Computed values

B1 magnesia, Cd substituting for Mg, neutral by HSE06 (partly with r²SCAN force constants) + T-matrix and Boltzmann transport (remark: the same calculation in r2SCAN missed its lab check) → 300 K lattice thermal conductivity at a defect density of 1E17 cm-3 54.8 W m⁻¹ K⁻¹, phonon thermal conductivity at 300 K and a defect density of 1 × 10¹⁸ cm⁻³ 54.6 W m⁻¹ K⁻¹, κ_ph (T = 300 K, n_def = 1 × 10¹⁹ cm⁻³) 52.3 W m⁻¹ K⁻¹, lattice heat conductivity for 1 × 10²⁰ defects per cubic centimetre at 300 K 41.7 W m⁻¹ K⁻¹, lattice thermal conductivity κ_L (300 K, 1e21 defects/cm³) 19.7 W m⁻¹ K⁻¹
amorphous In-Ga mixed oxide with a molar In-to-Ga ratio of 1:1, O atom (bonded to 3 In and 1 Ga at 1.97 to 2.26 Å), defect-free, quenched sample 4 by HSE06 on r²SCAN geometries (remark: such values missed their lab check; a learned potential made the glass) → C_Q(¹⁷O) 2.47 MHz
gaseous HfCl4(NHMe2), name: tetrachloro(dimethylamine)hafnium by ωB97X-D3(BJ) → Hirshfeld partial charge on hafnium 0.59 e, Hirshfeld q_min(Cl) -0.22 e, Hirshfeld charge of the most positive chlorine atom -0.20 e, Hirshfeld charge on the dimethylamine ligand 0.23 e
zircon-type hafnium orthosilicate, Ge substituting for Hf, charge -1, spin 1/2, about C2v symmetry, nucleus: Ge with 6 O at 2.07 to 2.20 Å, part of the defect and with the most spin by PBEsol on HSE06 geometries (remark: this charge is never the stable one; the isotropic part lacks core polarization) → isotropic hyperfine coupling A_iso of the ⁷³Ge nucleus -1455 MHz, ⁷³Ge axial hyperfine parameter b (defined by A∥ = a + 2b) -2.77 MHz
lithium calcium germanide LiCaGe2 [Pnma], r2SCAN structure, axes b < a < c by DFT-PBEsol → ballistic conductance per unit area across the (111) plane 0.323 ×10¹⁵ S/m²
amorphous InGaZnO4 of low density (5.53 g/cm³), O atom (bonded to 1 In, 1 Ga and 1 Zn; 2.38 Å from the defect) at an O vacancy (charge 0; the missing O was bonded to 2 In and 2 Ga; nearest metals Ga at 1.7 Å, In at 1.8 Å, In at 2.4 Å, Ga at 2.5 Å and In at 3.3 Å) by LAK on r²SCAN geometries (remark: such values missed their lab check; a learned potential made the glass) → C_Q(¹⁷O) 5.17 MHz
β-Si3N4 [P63/m], O on N's site next to P on Si's site, charge +1, spin 1/2, on the N site with 3 Si at a mean 1.73 Å, about Cs symmetry by PBEsol on HSE06 geometries (remark: this charge is never the stable one) → total spin-up minus spin-down population of the N atoms 0.46 electrons, total spin-up minus spin-down population of the O atoms 0.00 electrons, total spin-up minus spin-down population of the P atoms 0.49 electrons, total spin-up minus spin-down population of the Si atoms 0.04 electrons
the gas-phase reaction WCl5 + Si(NH2)3 → WCl4 + SiCl(NH2)3, second reactant: a molecular model of a K centre, which is a threefold Si with an unpaired electron; surface modeled: silicon nitride by r²SCAN-D4//ωB97X-D3(BJ) (remark: not checked against measurements; the pair has a much lower bound form, so the molecule may stay on the site instead; strong spin-orbit coupling is left out) → enthalpy of reaction at 298 K -216.5 kJ mol⁻¹